First-principles data

| Compound | Space group | Theory | Result |
|---|---|---|---|
| PbInVCl6 | P312 | r²SCAN+U+rVV10 | average QTAIM atomic volume of Pb 24.6 Å3; average QTAIM atomic volume of In 31.1 Å3; average QTAIM atomic volume of V 9.5 Å3; average QTAIM atomic volume of Cl 32.2 Å3 |
| YTiS3 | Pnma | HSE06 | maximum magnitude of the atomic-sphere moment μ(Ti) 0.79 Bohr magnetons |